DFT results

Task: estimate the GGA-PBE result for Pd₂Pt₂GeSi₃ (space group Pm).
Answer: mass per unit volume 10.10 g/cm^3, mean nearest-neighbour (NN) spacing 2.455 angstrom, a-axis lattice constant 5.689 angstrom, unit-cell edge length b 3.589 angstrom, length of lattice vector c 6.118 angstrom and lattice angle β of the conventional cell 90.14 °

Task: estimate the PBE+D3(BJ) result for ScInSe₂Te (space group R3m).
Answer: mass per unit volume 5.633 g/cm^3, mean nearest-neighbour (NN) spacing 2.751 angstrom, a-axis lattice constant 3.998 angstrom, length of lattice vector c 28.45 angstrom and average nearest-neighbor distance at the 6-coordinate In site 2.902 angstrom